Simulation summary

hybrid DFT (HSE06) run on InNpI6 (C2) finished: calculated least direct gap = 2.06 eV
DFT (r2SCAN) run on Li4CuTeO6 (C2) finished: calculated least direct gap = 1.40 eV, calculated band gap with spin-orbit coupling = 1.34 eV
hybrid DFT (HSE06) run on K2NbBr6 (I4/mmm) finished: calculated least direct gap = 1.24 eV
hybrid DFT (HSE06) run on Na4FeI6F (F-43m) finished: calculated least direct gap = 1.86 eV, calculated band gap with spin-orbit coupling = 1.67 eV
hybrid DFT (HSE06) run on Lu3AlO6 (R-3) finished: calculated least direct gap = 6.31 eV, calculated band gap with spin-orbit coupling = 6.11 eV, calculated least direct gap with spin-orbit coupling = 6.27 eV
hybrid DFT (HSE06) run on SrY2PdO5 (P4/mbm) finished: calculated least direct gap = 4.21 eV, calculated band gap with spin-orbit coupling = 4.02 eV
r²SCAN+rVV10 run on C22H24N2NiO8 (P-1) finished: calculated least direct gap = 2.14 eV
hybrid DFT (HSE06) run on FrKBr2 (R-3m) finished: calculated least direct gap = 5.16 eV, calculated band gap with spin-orbit coupling = 4.96 eV, calculated least direct gap with spin-orbit coupling = 4.96 eV